Calculated properties

C at the Σ7 (321)[-111] symmetric tilt grain boundary in fcc Cu (one solute atom per 0.96 nm²) was studied in DFT (r2SCAN) (remark: not checked against measurements), where its free-surface segregation energy from an interstitial site in bulk Cu (negative if bound) (solute at its most stable site on either fracture surface) equals -0.74 eV.